When Ga6NSb3As2 (Pm) is calculated with PET-OMAD-S (machine-learned potential), the highest zone-centre vibration of the computed cell is 519.8 cm⁻¹.